r²SCAN+rVV10 predicts that a vacuum-separated ZrO2 (001) slab containing 6 cation planes and constructed from the non-centrosymmetric orthorhombic structure (space group Pca2_1) (polar axis c, with 1 × (O²⁻ added on the positive face and O²⁻ taken off on the negative face) per 27 Å² cell, faces named by its polarization as cut) (remark: not checked against measurements; the film left that phase as it relaxed, and what it became depends on the search) has a mean cation Bader charge QB in cation layer 1 from the positively polarised surface of 2.58 e, a mean cation Bader charge QB in cation layer 2 from the positively polarised surface of 2.67 e, a mean cation Bader charge QB in cation layer 3 from the positively polarised surface of 2.67 e, a mean cation Bader charge QB in cation layer 4 from the positively polarised surface of 2.67 e, a mean cation Bader charge QB in cation layer 5 from the positively polarised surface of 2.67 e and a mean cation Bader charge QB in cation layer 6 from the positively polarised surface of 2.60 e. r²SCAN+rVV10 predicts that a free-standing (112) slab of tetragonal (P42/nmc) Hf0.5Zr0.5O2 with 8 cation layers (indexed on a 3.6 × 3.6 × 5.2 Å cell, Hf and Zr in alternate planes, with 1 × (O replaced by 2 F) on each face per 37 Å² cell) (remark: not checked against measurements; the film left that phase as it relaxed, and what it became depends on the search) has an average Bader charge per cation in cation layer 1 from each surface, both sides averaged of 2.67 e, an average Bader charge per cation in cation layer 2 from each surface, both sides averaged of 2.67 e, an average Bader charge per cation in cation layer 3 from each surface, both sides averaged of 2.67 e and an average Bader charge per cation in cation layer 4 from each surface, both sides averaged of 2.67 e. r²SCAN+rVV10 predicts that an antipolar o-HfO2 (100) film (Pbca, freestanding, 6 cation layers thick) (indexed on a 10.0 × 5.2 × 5.0 Å cell, bare) (remark: not checked against measurements) has an average Bader charge per cation in cation layer 1 from each surface, both sides averaged of 2.57 e, an average Bader charge per cation in cation layer 2 from each surface, both sides averaged of 2.65 e and an average Bader charge per cation in cation layer 3 from each surface, both sides averaged of 2.66 e. r²SCAN+rVV10 gives a free-standing (100) film of 5 cation layers cut from cubic (fluorite, Fm-3m) CeO2 (bare) (remark: not checked against measurements) an average Bader charge per cation in cation layer 1 from each surface, both sides averaged of 2.33 e, an average Bader charge per cation in cation layer 2 from each surface, both sides averaged of 2.38 e and an average Bader charge per cation in cation layer 3 from each surface, both sides averaged of 2.38 e. r²SCAN+rVV10 predicts that a (100) slab in vacuum with 6 cation layers cleaved from bulk θ-Al2O3 (space group C2/m) (indexed on a 11.8 × 2.9 × 5.6 Å cell, 2×1 cell, with 5 H2O taken up on each face per 33 Å² cell) (remark: not checked against measurements; some molecules are loosely bound and turn easily; sensitive to the arrangement of H) has an average cation Bader charge in cation layer 1 (counted from the surface with the higher vacuum level) of 2.50 e, an average cation Bader charge in cation layer 2 (counted from the surface with the higher vacuum level) of 2.51 e, an average cation Bader charge in cation layer 3 (counted from the surface with the higher vacuum level) of 2.50 e, an average cation Bader charge in cation layer 4 (counted from the surface with the higher vacuum level) of 2.50 e, an average cation Bader charge in cation layer 5 (counted from the surface with the higher vacuum level) of 2.51 e and an average cation Bader charge in cation layer 6 (counted from the surface with the higher vacuum level) of 2.50 e. r²SCAN+rVV10 predicts that an unsupported 6-cation-layer slab model of the rutile (P42/mnm) TiO2 (100) surface (2×2 cell, with 3 HCl taken up on each face per 54 Å² cell) (remark: not checked against measurements; sensitive to the arrangement of H) has an average cation Bader charge in cation layer 1 (counted from the surface with the higher vacuum level) of 2.28 e, an average cation Bader charge in cation layer 2 (counted from the surface with the higher vacuum level) of 2.35 e, an average cation Bader charge in cation layer 3 (counted from the surface with the higher vacuum level) of 2.36 e, an average cation Bader charge in cation layer 4 (counted from the surface with the higher vacuum level) of 2.36 e, an average cation Bader charge in cation layer 5 (counted from the surface with the higher vacuum level) of 2.35 e and an average cation Bader charge in cation layer 6 (counted from the surface with the higher vacuum level) of 2.28 e. r²SCAN+rVV10 gives a free-standing (101) film of 10 cation layers cut from rutile (P42/mnm) SnO2 (bare) (remark: not checked against measurements) an average Bader charge per cation in cation layer 1 from each surface, both sides averaged of 2.47 e, an average Bader charge per cation in cation layer 2 from each surface, both sides averaged of 2.59 e, an average Bader charge per cation in cation layer 3 from each surface, both sides averaged of 2.60 e, an average Bader charge per cation in cation layer 4 from each surface, both sides averaged of 2.60 e and an average Bader charge per cation in cation layer 5 from each surface, both sides averaged of 2.60 e. r²SCAN+rVV10 gives a free-standing α-PbO2-type (Pbcn) GeO2(110) slab with 5 cation layers (indexed on a 4.3 × 5.3 × 4.8 Å cell, bare) (remark: not checked against measurements) an average Bader charge per cation in cation layer 1 from each surface, both sides averaged of 2.52 e, an average Bader charge per cation in cation layer 2 from each surface, both sides averaged of 2.59 e and an average Bader charge per cation in cation layer 3 from each surface, both sides averaged of 2.59 e. r²SCAN+rVV10 predicts that a free-standing (110) film of 10 cation layers cut from zinc blende (F-43m) GaN (indexed on a 4.5 × 4.5 × 4.5 Å cell, bare) (remark: not checked against measurements) has an average Bader charge per cation in cation layer 1 from each surface, both sides averaged of 1.52 e, an average Bader charge per cation in cation layer 2 from each surface, both sides averaged of 1.60 e, an average Bader charge per cation in cation layer 3 from each surface, both sides averaged of 1.60 e, an average Bader charge per cation in cation layer 4 from each surface, both sides averaged of 1.61 e and an average Bader charge per cation in cation layer 5 from each surface, both sides averaged of 1.61 e.